Calculated properties

[r2SCAN+U+V (U and V by linear response)] LiScTe2 (P-3m1, #164), element: Sc: maximum local magnetic moment (r2SCAN+U+V) = 0.00 μ_B
[r2SCAN+U+V (U and V by linear response)] Cs2F6KNi (I4/mmm, #139), element: Ni: maximum local magnetic moment (r2SCAN+U+V) = 0.92 μ_B